Simulation summary

According to DFT-r2SCAN, an In atom (bonded to 5 O; 3.13 Å from the defect) at interstitial H (charge -1; as a hydroxyl; nearest metals In at 2.6 Å, In at 2.7 Å, In at 2.8 Å, In at 2.9 Å and In at 3.1 Å) in amorphous In-Ga oxide (In:Ga = 3:1) (remark: not checked against measurements; a learned potential made the glass; it may ionize in a larger cell; metals trap two of the electrons, and in HSE06 such forms are almost never as stable as charge +1; without the cell's charged background, about 0.2 eV higher per unit of positive charge; with the core hole its sign may differ) has an In 1s binding energy shift without final-state effects, relative to the In average in the defect-free film of 0.09 eV and a ΔEB(In 1s, initial state) with respect to the same site in the defect-free cell of 0.05 eV.
According to harmonic transition-state theory on rev-vdW-DF2, the surface step SiH2CH3(ads) → SiHCH3(ads) + H(ads) on CsCl-structured RuSi(110) with mixed Ru/Si termination (remark: this method missed its lab check on barriers) has a log10 of the forward rate coefficient in s⁻¹ at 200 °C of 8.3, a log10 of the forward rate coefficient in s⁻¹ at 300 °C of 9.2, a log10 of the forward rate coefficient in s⁻¹ at 400 °C of 9.9 and a log10 of the backward rate constant in site⁻¹ s⁻¹ at 300 °C and unit coverages of 10.3.
According to PBE0-D3(BJ)/SMD//B3LYP-D4, the aqueous reaction Si(NH2)3-NHSiF3 + HF + H3O⁺ (Si–N cleavage, silicon nitride cluster model) (3 additional explicit water molecules, 1 M preassociated etchant, associative pathway) (remark: this method missed its lab check; in ωB97M-V/SMD it lies below a neighboring minimum, so is no barrier from that side) has a free energy of the second transition state (2 hydrogen transfers) with respect to the isolated reactants at 25 °C of -41.7 kJ mol⁻¹.
At the PBE0-D3(BJ)//ωB97X-D3(BJ) level, the gas-phase dissociative electron attachment e⁻ + BCl2(NEt2) → BCl(NEt2)⁻ + Cl (remark: not checked against measurements) shows a thermochemical threshold at 0 K of 4.69 eV.
At the RPBE//r²SCAN+rVV10 level, the etch step (*Si)2SiCl2 → the surface without it + SiCl2(g) (SiCl2 leaving; once the site has reacted with 1 HCl) on Si(100)(2×1)-Cl, one Cl atop each dimer atom (periodic surface cell, 1.18 nm² in area) (remark: r2SCAN+rVV10 missed its lab check on desorption; includes the strain of a crowded layer) shows a reaction energy with the separated products as the final state of 1.14 eV and an E_des(product) of -0.44 eV.
At the HSE06 on r²SCAN geometries level, an O atom (bonded to 3 In and 1 Zn at 1.94 to 2.25 Å) in amorphous In-Ga-Zn oxide (In:Ga:Zn = 1:3:2) (defect-free, quenched sample 3) (remark: such values missed their lab check; a learned potential made the glass) shows a ¹⁷O quadrupolar coupling constant C_Q of 1.84 MHz.
According to PBEsol on r²SCAN+rVV10 geometries, perovskite CaTiO3 with 1 Mg and 2 Ta both substituting for Ti per 8 formula units (minimum-energy configuration among those sampled, fully optimized, P1 symmetry, a ≤ b ≤ c in pseudocubic notation) (remark: not checked against measurements) has an avg. Ca Born effective charge (BEC, aa component) of 2.43 e, a mean calcium dynamical effective charge along the b axis of 2.48 e, a mean Ca Born charge Z* parallel to the c axis of 2.46 e, an avg. Ti Born effective charge (BEC, aa component) of 6.73 e, a mean titanium dynamical effective charge along the b axis of 6.68 e and a mean Ti Born charge Z* parallel to the c axis of 5.97 e.
According to CCSD(T)//ωB97X-D3(BJ), gaseous RuF2(OH) (name: difluoro(hydroxo)ruthenium) (remark: not checked against measurements; spin-contaminated) has a first vertical ionization energy of 10.42 eV.